Calculated properties

With rev-vdW-DF2, we obtain for TiCl4 coadsorbed with a pre-existing N(CH3)2 adlayer (3.7 per nm²) on Si-terminated C54-TiSi2(111) (lateral cell area: 1.36 nm²) (remark: this method missed its lab check on clean surfaces; it binds differently on the clean surface) a change in adsorption energy from the clean surface (positive if weaker) of 0.10 eV.

With RPBE on rescaled PBEsol geometries, we obtain for a self-supporting film (orientation (111), thickness 3 nm) of cubic Co (cobalt metal) (space group Fm-3m) (15 atomic layers thick, [10-1] transport direction, T = 300 K) (remark: not checked against measurements) a ballistic conductance per width of 49.1 G₀/nm, a ballistic conductance per cross-sectional area of 1.24 ×10¹⁵ S/m², a ratio to the bulk's ballistic conductance per area of 0.775, a ratio to the bulk's conductivity (at the same constant relaxation time) of 0.788 and a share of the ballistic conductance in the majority spin channel of 41 %.

Calculations on the (Vac(N)–B(N)) defect complex in h-boron nitride (space group P63/mmc) (at the measured lattice, charge 0, spin 1/2, about Cs symmetry, nucleus: B with 2 N at 1.39 to 1.40 Å, 2.71 Å from the atom with the most spin) with HSE06 (remark: in a test radical the isotropic part was over 25% off the all-electron value) yield an isotropic ¹¹B hyperfine coupling a of -7.24 MHz and an axial ¹¹B hyperfine coupling b (A∥ = a + 2b) of 0.61 MHz.

With HSE06, we obtain for Bi(Si) in c-elemental silicon (charge 0, spin 1/2, about Td symmetry, nucleus: Si with 4 Si at 2.36 Å, 6.67 Å from the atom with the most spin, mean of 4 alike) (remark: the cell is far too small for this state; the isotropic part lacks core polarization) a principal ²⁹Si hyperfine value (smallest in size) of -6.31 MHz, a principal ²⁹Si hyperfine value (middle in size) of -6.31 MHz and a principal ²⁹Si hyperfine value (largest in size) of -6.55 MHz.

Calculations on a C atom (bonded to 3 H and C) of intact adsorbed EtI on monoclinic ZrO2(-111) hydroxylated to 4.5 bridged OH groups/nm² (adsorption density 0.75 nm⁻²) with r2SCAN ΔSCF on r2SCAN+rVV10 geometries (remark: not checked against measurements) yield a core-level C 1s binding-energy shift (relative to C bonded to 3 H and C in gaseous EtI) of -0.83 eV, an initial-state part of the C 1s shift (relative to C bonded to 3 H and C in gaseous EtI) of 0.30 eV and a final-state (screening) part of the C 1s shift (relative to C bonded to 3 H and C in gaseous EtI) of -1.13 eV.

With rev-vdW-DF2 on r2SCAN+rVV10 geometries, we obtain for the reaction Si-O + HCl → Si-Cl + H-O of one molecule with one Si-O bond in non-crystalline SiO2 of normal mass density from a bond-switching simulation (breaking one 1.64 Å bond, chosen for its low saddle-point energy, between an attacked Si with 4 O ligands and a leaving O linking 2 Si at an angle of 113°) (remark: barely checked against measurements; the glass is a bond-switching model; probably about 0.2 eV too low, to judge by coupled cluster on molecules) a transition-state energy (relative to the free gas and the empty glass) of 0.72 eV and an activation barrier (from the molecule's lowest state beside the bond) of 0.97 eV.

Calculations on a Si atom (bonded to 4 Si at 2.34 to 2.35 Å; 2.6 Å from the defect's centre; 8.7 Å into the Si from the interface) at interstitial H (charge -1; 8.4 Å into the Si from the interface) in a stack of SiO2/Si(110) interface with HSE06 ΔSCF (remark: atoms' shifts narrowly missed their lab check; one small model of the interface; the frozen core made Si's shifts 12% too large in test molecules) yield a core-level Si 2p binding-energy shift (relative to the mean line inside the Si without the defect) of -0.55 eV.

Calculations on a surface F atom (bonded to 3 Y; 0.3 Å above the adsorbate-free surface's top heavy atom) beside reacted SiMe3Cl (split into C3H9Si (on O) and Cl (on Y)) on surface-fluorinated bixbyite Y2O3(111) (3.1 F_br/nm²) (adsorption density 0.52 nm⁻²) with r2SCAN on r2SCAN+rVV10 geometries (remark: other products may be lower) yield a Bader charge of F (ground state) of -0.84 e and a Bader charge of F (with the core hole, counting its charge) of -0.05 e.

With HSE06 (relaxed in HSE06), we obtain for the O-site F dopant in a-Ga2O3 (average over sites) (remark: a learned potential made the glass; not checked against measurements) a transition level below conduction band (+1/-1) of 0.03 eV.

With ωB97X-D3(BJ), we obtain for the TiH2F2 + SiH4 → TiH3F + SiH3F TS (ligand exchange, gas phase) (singlet reaction channel) a magnitude of the imaginary frequency of 195 cm-1, a Ti-Si distance (additional bond between the two reactants) of 2.91 Å, a Ti-Si Mayer bond order (additional bond between the two reactants) of 0.22 and a total Hirshfeld charge on the first reactant's atoms of -0.03 e.

Calculations on the (Na(Mg)–Ga(Mg)) defect complex in rock-salt magnesium monoxide (charge -1, spin 1/2, about C2v symmetry, nucleus: O with 5 Mg at 2.03 to 2.10 Å and 1 Ga at 2.29 Å, 2.29 Å from the atom with the most spin, mean of 2 alike) with PBEsol on HSE06 geometries (remark: this charge is never the stable one) yield an isotropic ¹⁷O hyperfine coupling a of -105 MHz, an axial ¹⁷O hyperfine coupling b (A∥ = a + 2b) of -9.28 MHz, a quadrupole coupling eQVzz/h of ¹⁷O of -0.92 MHz and a net spin on the atom (in its Voronoi cell) of 0.071 electrons.

With PBEsol on r2SCAN geometries, we obtain for Co migration by the vacancy mechanism in Pd2Si (space group P-62m) (on Pd's site, paired with a vacancy of Pd) (remark: not checked against measurements) a solute-vacancy binding energy (positive if they attract) of 0.12 eV.

Calculations on an Al atom (bonded to 3 C, and to O of the surface) of intact adsorbed AlMe3 on (0001)-oriented 4H-SiC with a single OH attached to every outermost silicon atom (adsorption density 1.02 nm⁻²) with r2SCAN ΔSCF on r2SCAN+rVV10 geometries (remark: its lab check passed, but had no case like this; an idealized termination; its calibration, in a metal, may not carry over) yield a core-level Al 2p3/2 binding energy (from the vacuum level of the adsorbate-free surface, calibrated to one measured line) of 77.19 eV.

With DD-PBE0 on HSE06 geometries, we obtain for Tc(In) in cubic indium sesquioxide (charge +2, spin 1, on the In site with 6 O at a mean 2.19 Å, about C2 symmetry, nucleus: In with 6 O at 2.10 to 2.32 Å, 3.87 Å from the atom with the most spin, mean of 2 alike) a quadrupole coupling eQVzz/h of ¹¹⁵In of -171 MHz and a net spin on the atom (in its Voronoi cell) of 0.001 electrons.

With r2SCAN+rVV10, we obtain for zinc blende ZnO with Sc on 12.5% of the cation sites and compensating vacancies on 6.25% of the cation sites (stress-free, one quasi-random Zn39Sc6O48 cell) an effective coordination number of Zn of 3.9, a mean bond length of Zn of 1.963 Å, an effective coordination number of Sc of 4.5, a mean bond length of Sc of 2.040 Å, an effective coordination number of O of 3.7 and a mean bond length of O of 1.972 Å.

With ωB97X-D3(BJ), we obtain for the transition state of the gas-phase protolysis Ta(N(CH3)2)5 + CH3CH(CH3)OH → Ta(CH3CH(CH3)O)(N(CH3)2)4 + HN(CH3)2 (singlet reaction channel) a magnitude of the imaginary frequency of 502 cm-1 and a total Hirshfeld charge on the first reactant's atoms of -0.05 e.

With r2SCAN, we obtain for a self-supporting film (orientation (0001), thickness 0.71 nm) of hexagonal WC (tungsten monocarbide) (space group P-6m2) (thickness 5 atomic layers, two W-terminated surfaces, plus an ordered top-side N adlayer, areal density 6.8 at./nm²) a height of N above the film's highest atom of 1.11 Å and a shortest distance from adsorbed N to W of 1.95 Å.

With r2SCAN ΔSCF on r2SCAN+rVV10 geometries, we obtain for a surface Hf atom (bonded to 5 O and F, and to F of the adsorbate; 3.4 Å below the adsorbate-free surface's top heavy atom) beside intact adsorbed CHF3 on a-HfO2 (6.7 F/nm²) (adsorption density 0.84 nm⁻²) (remark: its lab check passed, but had no case like this; one small patch, and a learned potential made the glass; the surface is metastable, as it has a lower form; its calibration, in a metal, may not carry over; less sure for a transition metal in a compound) a core-level Hf 4f7/2 binding energy (from the vacuum level of the adsorbate-free surface, calibrated to one measured line) of 22.64 eV.

Calculations on the (Hf(La)–F(O)) defect complex in hexagonal lanthanum(III) oxide (ground-state configuration in each charge state) with HSE06 (remark: the supercell may bias an open shell's anisotropy; unreliable, as a carrier is only weakly bound; it may have changed its form; not checked against measurements) yield a transition level above the valence band top at -2% biaxial strain in the (001) plane (+1/-1) of 4.827 eV.

Calculations on B/Zn(0001) (single adatom) with RPBE (remark: the same calculation in r2SCAN+rVV10 missed its lab check on barriers; the adatom is metastable, as it's lower once it enters or rearranges the surface; the adatom is partly embedded, or the surface buckles under it) yield a hopping diffusion barrier in the easiest direction of 0.396 eV.

Calculations on InAs (F-43m) with Sc replacing 1.56% of the In atoms (2.8×10²⁰ cm⁻³) (neutral dopants in a periodic supercell, lattice constants fixed at the undoped r2SCAN+rVV10 values, without SOC) with TASK on r2SCAN geometries (remark: not checked against measurements) yield a dopant scattering potential for electrons (rms matrix element times cell volume, between states 0.45 Å⁻¹ apart and 1.25 eV from the band edge) of 130 eV Å³.

With RPBE//rev-vdW-DF2, we obtain for CH3CH(CH3)OH* → CH3CH(CH3)O* + H* on Ru(0001) already carrying 9.8 × 10¹⁴ CO/cm² (lateral cell area: 1.02 nm²) (remark: the barrier may be too high, as the path starts above the reactants' lowest state) an energy of the transition state less that on the clean surface, both relative to the gas of 0.95 eV.

Calculations on an O atom (of a hydroxyl; neighbours Zn at 2.00 Å (which has 5 O), Zn at 2.03 Å (4 O); H at 0.974 Å; 0.97 Å from the defect) at interstitial H (charge -1; as a hydroxyl; nearest metals Zn at 2.4 Å, Zn at 2.4 Å, Zn at 2.7 Å, Zn at 2.9 Å and Ga at 3.3 Å) in amorphous gallium zinc oxide with an atomic Ga:Zn ratio of 1:2 with r2SCAN (remark: not checked against measurements; a learned potential made the glass; metals trap two of the electrons, and in HSE06 such forms are almost never as stable as charge +1; includes a lasting rearrangement of the glass; without the cell's charged background, about 0.2 eV higher per unit of positive charge; with the core hole its sign may differ) yield an initial-state O 1s binding-energy shift (relative to its element's mean in the defect-free film) of -0.41 eV and an initial-state O 1s binding-energy shift (relative to the same atom without the defect) of -0.10 eV.

Calculations on the gas-phase dissociative electron attachment e⁻ + nacnac → CH3NCCHC(CH3)NCH3 + CH3⁻ (parent molecule: the neutral radical of the N,N'-dimethyl-2,4-pentanediiminato ligand) with CCSD(T)//ωB97X-D3(BJ) (remark: not checked against measurements) yield a thermochemical threshold energy at 0 K of 1.62 eV.